According to PET-OMat-S (machine-learned potential), Mg4ZnS5 (space group I-4m2) has a G_VRH of 21.41 GPa, an E_Hill of 57.10 GPa, an elastic modulus C11 of 92.97 GPa, an elastic modulus C12 of 29.35 GPa, an elastic modulus C13 of 48.54 GPa and an elastic modulus C33 of 75.59 GPa.
According to SevenNet-l3i5 (machine-learned potential), Ba2Al3Ag (space group R-3m) has a G_VRH of 15.99 GPa, an E_Hill of 42.52 GPa, an elastic modulus C11 of 66.74 GPa, an elastic modulus C12 of 34.46 GPa, an elastic modulus C13 of 28.65 GPa and an elastic modulus C33 of 58.86 GPa.
According to PET-OMAD-S (machine-learned potential), AgSbTe2 (space group R-3m) has a G_VRH of 21.63 GPa, an E_Hill of 57.20 GPa, an elastic modulus C11 of 84.70 GPa, an elastic modulus C12 of 37.28 GPa, an elastic modulus C13 of 43.45 GPa and an elastic modulus C33 of 67.23 GPa.
At the PET-MAD-S 1.6 (machine-learned potential) level, MgPt2Ga (space group P4/mmm) shows a G_VRH of 57.59 GPa, an E_Hill of 153.8 GPa, an elastic modulus C11 of 227.0 GPa, an elastic modulus C12 of 110.7 GPa, an elastic modulus C13 of 129.8 GPa and an elastic modulus C33 of 206.2 GPa.
At the PET-OMat-S (machine-learned potential) level, Cd5NiO6 (space group C2/m) shows a G_VRH of 48.39 GPa, an E_Hill of 129.1 GPa, an isotropic Poisson ratio (VRH) of 0.335, a longitudinal sound velocity vl (polycrystalline) of 5.039 km/s, a shear sound speed (polycrystalline) of 2.513 km/s and a θD from elastic constants of 357.5 K.
At the DFT-PBEsol level, Cu2CdSnS2Se2 (space group Fmm2) shows a G_VRH of 23.17 GPa, an E_Hill of 62.46 GPa, an isotropic Poisson ratio (VRH) of 0.348, a longitudinal sound velocity vl (polycrystalline) of 4.285 km/s, a shear sound speed (polycrystalline) of 2.070 km/s and a θD from elastic constants of 246.2 K.
According to PET-MAD-S 1.6 (machine-learned potential), ordered Hf1.5Ti0.5Rh (space group P4/mmm) has a G_VRH of 43.77 GPa, an E_Hill of 117.8 GPa, an elastic modulus C11 of 181.1 GPa, an elastic modulus C12 of 130.6 GPa, an elastic modulus C13 of 101.3 GPa and an elastic modulus C33 of 139.6 GPa.
According to PET-OMat-S (machine-learned potential), MnCoPtAu (space group Pmmm) (remark: not the ground state) has a G_VRH of 74.15 GPa, an E_Hill of 190.6 GPa, a maximum zone-centre vibrational frequency of the computational cell of 235.7 cm^-1, an isotropic Poisson ratio (VRH) of 0.285, a longitudinal sound velocity vl (polycrystalline) of 4.138 km/s and a shear sound speed (polycrystalline) of 2.268 km/s.
According to SevenNet-0+D3(BJ) (machine-learned potential), Ga4TeSe2S (space group Cm) has a G_VRH of 13.44 GPa, an E_Hill of 34.28 GPa, a maximum zone-centre vibrational frequency of the computational cell of 286.7 cm^-1 and an isotropic Poisson ratio (VRH) of 0.275.
According to rVV10, AgGaP2Se4S2 (space group C2) has a G_VRH of 13.35 GPa, an E_Hill of 34.91 GPa, a maximum zone-centre vibrational frequency of the computational cell of 496.9 cm^-1, an energy relative to the composition-weighted average of AgGaP2S6 and AgGaP2Se6 in their C2 forms of 2.067 meV atom⁻¹ and an isotropic Poisson ratio (VRH) of 0.308.
According to PET-OMat-S (machine-learned potential), Ga4NAs2Sb (space group I-42m) has a G_VRH of 44.01 GPa, an E_Hill of 109.3 GPa, an elastic modulus C11 of 114.1 GPa, an elastic modulus C12 of 47.42 GPa, an elastic modulus C13 of 51.18 GPa and an elastic modulus C33 of 107.0 GPa.
According to DFT-PBEsol, In2GaAlO6 (space group P-6m2) has a G_VRH of 82.84 GPa, an E_Hill of 217.2 GPa, an elastic modulus C11 of 288.5 GPa, an elastic modulus C12 of 153.5 GPa and an elastic modulus C13 of 136.0 GPa.
At the MACE-MPA-0 (machine-learned potential) level, Au6Sn2Bi3Sb (space group Amm2) shows a G_VRH of 10.85 GPa, an E_Hill of 30.81 GPa, a maximum zone-centre vibrational frequency of the computational cell of 113.7 cm^-1, an energy relative to the composition-weighted average of Au3SnSb2 and Au3SnBi2 in their I4/mmm forms of 3.945 meV atom⁻¹, an isotropic Poisson ratio (VRH) of 0.419 and a longitudinal sound velocity vl (polycrystalline) of 2.567 km/s.
At the PET-OMat-S (machine-learned potential) level, InAl3BAs5 (space group R3m) shows a G_VRH of 35.48 GPa, an E_Hill of 90.46 GPa, an elastic modulus C11 of 111.6 GPa, an elastic modulus C12 of 42.18 GPa, an elastic modulus C13 of 37.69 GPa and an elastic modulus C33 of 147.5 GPa.
According to SevenNet-l3i5 (machine-learned potential), NbNiCuAl (space group P-6m2) has a G_VRH of 44.30 GPa, an E_Hill of 122.4 GPa, an elastic modulus C11 of 231.1 GPa, an elastic modulus C12 of 161.5 GPa, an elastic modulus C13 of 127.1 GPa and an elastic modulus C33 of 253.1 GPa.
According to PET-MAD-S 1.6 (machine-learned potential), In4GaAs4Sb (space group R3m) has a G_VRH of 25.05 GPa, an E_Hill of 65.06 GPa, an elastic modulus C11 of 93.27 GPa, an elastic modulus C12 of 36.95 GPa, an elastic modulus C13 of 31.15 GPa and an elastic modulus C33 of 99.77 GPa.
According to PET-OMAD-S (machine-learned potential), SrPtAl2Si (space group I4mm) has a G_VRH of 43.70 GPa, an E_Hill of 111.9 GPa, an elastic modulus C11 of 124.2 GPa, an elastic modulus C12 of 53.35 GPa, an elastic modulus C13 of 66.35 GPa and an elastic modulus C33 of 152.0 GPa.
According to PET-MAD-S 1.6 (machine-learned potential), B4PAs2Sb (space group Pmm2) has a G_VRH of 115.6 GPa, an E_Hill of 269.4 GPa, an isotropic Poisson ratio (VRH) of 0.165, a Vickers hardness predicted by an empirical model of 17.46 GPa, a longitudinal sound velocity vl (polycrystalline) of 7.536 km/s and a shear sound speed (polycrystalline) of 4.775 km/s.
According to PET-OMat-S (machine-learned potential), LaMg6Al2 (space group P4/mmm) has a G_VRH of 25.15 GPa, an E_Hill of 63.15 GPa, an elastic modulus C11 of 70.37 GPa, an elastic modulus C12 of 27.86 GPa, an elastic modulus C13 of 33.26 GPa and an elastic modulus C33 of 58.62 GPa.
At the EAM (force field) level, CuAg (space group P-6m2) shows a G_VRH of 33.20 GPa, an E_Hill of 90.75 GPa, an elastic modulus C11 of 160.8 GPa, an elastic modulus C12 of 100.9 GPa, an elastic modulus C13 of 80.23 GPa and an elastic modulus C33 of 175.6 GPa.
At the DFT-PBEsol level, W2TaAl (space group P42/mmc) shows a G_VRH of 132.7 GPa, an E_Hill of 336.7 GPa, an elastic modulus C11 of 494.6 GPa, an elastic modulus C12 of 120.0 GPa, an elastic modulus C13 of 124.2 GPa and an elastic modulus C33 of 455.2 GPa.
According to PET-OMAD-S (machine-learned potential), Sc2GaN3 (space group P21/m) has a G_VRH of 115.4 GPa, an E_Hill of 292.2 GPa, an isotropic Poisson ratio (VRH) of 0.266, a longitudinal sound velocity vl (polycrystalline) of 8.289 km/s, a shear sound speed (polycrystalline) of 4.679 km/s and a θD from elastic constants of 705.6 K.
At the DFT-PBEsol level, K3LaY2Te6 (space group C2/m) shows a G_VRH of 17.11 GPa, an E_Hill of 42.85 GPa, a maximum zone-centre vibrational frequency of the computational cell of 170.4 cm^-1, an energy relative to the composition-weighted average of KLaTe2 and KYTe2 in their R-3m forms of 3.743 meV atom⁻¹, an isotropic Poisson ratio (VRH) of 0.253 and a longitudinal sound velocity vl (polycrystalline) of 3.322 km/s.
According to DFT-PBEsol, Mg2CdZnTeSe3 (space group Pmm2) has a G_VRH of 16.49 GPa, an E_Hill of 44.48 GPa, a maximum zone-centre vibrational frequency of the computational cell of 289.2 cm^-1, an energy relative to the composition-weighted average of Mg2CdZnTe4 and Mg2CdZnSe4 in their Pmm2 forms of 6.496 meV atom⁻¹, an isotropic Poisson ratio (VRH) of 0.348 and a longitudinal sound velocity vl (polycrystalline) of 3.963 km/s.
According to MACE-MPA-0 (machine-learned potential), ZrWMo2 (space group Fm-3m) has a G_VRH of 75.21 GPa, an E_Hill of 206.0 GPa, an elastic modulus C11 of 452.3 GPa, an elastic modulus C12 of 168.7 GPa, an elastic modulus C44 of 47.77 GPa and an isotropic Poisson ratio (VRH) of 0.370.
At the PET-OMat-S (machine-learned potential) level, MgScZn (space group P-62m) shows a G_VRH of 30.57 GPa, an E_Hill of 78.36 GPa, an elastic modulus C11 of 101.7 GPa, an elastic modulus C12 of 25.92 GPa, an elastic modulus C13 of 54.48 GPa and an elastic modulus C33 of 66.29 GPa.
At the PET-OMat-S (machine-learned potential) level, K4Na2PBi (space group P-6m2) shows a G_VRH of 7.87 GPa, an E_Hill of 19.94 GPa, an elastic modulus C11 of 26.78 GPa, an elastic modulus C12 of 12.09 GPa, an elastic modulus C13 of 7.01 GPa and an elastic modulus C33 of 23.78 GPa.
According to SevenNet-l3i5 (machine-learned potential), AgRuGa (space group Pmmm) has a G_VRH of 41.30 GPa, an E_Hill of 111.4 GPa, an isotropic Poisson ratio (VRH) of 0.348, a longitudinal sound velocity vl (polycrystalline) of 4.701 km/s, a shear sound speed (polycrystalline) of 2.267 km/s and a θD from elastic constants of 283.4 K.
According to DFT-PBEsol, Rb2LaBiTeS3 (space group Pm) has a G_VRH of 19.26 GPa, an E_Hill of 48.50 GPa, a maximum zone-centre vibrational frequency of the computational cell of 239.3 cm^-1, an energy relative to the composition-weighted average of Rb2LaBiTe4 and Rb2LaBiS4 in their P2/m forms of 11.97 meV atom⁻¹, an isotropic Poisson ratio (VRH) of 0.259 and a longitudinal sound velocity vl (polycrystalline) of 3.472 km/s.
According to PET-OMat-S (machine-learned potential), Pd2Ni2GeSi (space group P4mm) has a G_VRH of 54.13 GPa, an E_Hill of 146.8 GPa, an elastic modulus C11 of 206.4 GPa, an elastic modulus C12 of 160.3 GPa, an elastic modulus C13 of 127.7 GPa and an elastic modulus C33 of 295.9 GPa.
According to DFT (LDA), TaMnIrAl (space group F-43m) has a G_VRH of 131.5 GPa, an E_Hill of 339.0 GPa, an elastic modulus C11 of 442.4 GPa, an elastic modulus C12 of 181.3 GPa, an elastic modulus C44 of 132.1 GPa and an isotropic Poisson ratio (VRH) of 0.289.
According to PET-MAD-S 1.6+D3(BJ) (machine-learned potential), In3AlGaSb5 (space group Cm) has a G_VRH of 23.04 GPa, an E_Hill of 59.31 GPa, a maximum zone-centre vibrational frequency of the computational cell of 306.1 cm^-1, an energy relative to the composition-weighted average of In3Ga2Sb5 and In3Al2Sb5 in their Cm forms of 0.562 meV atom⁻¹, an isotropic Poisson ratio (VRH) of 0.287 and a Vickers hardness predicted by an empirical model of 3.479 GPa.